Formula	System	Functional	Remark	Transition level above valence band of 4H-SiC (+1/0) [eV]
a C dangling bond (backed by three Si, a C adatom over a second-layer C) with added H near the interface of nitrided SiO2 on the polar faces of 4H-SiC	0.4 Å into the amorphous SiO2 from interface 1, the Si face, (0001), of 4H-SiC against nitrided SiO2	r2SCAN meta-GGA	one site in one model; one charge is only metastable; a lower structure may be missing; the defect moves or rebonds away from this site; the same calculation in HSE06 missed its lab check	-0.37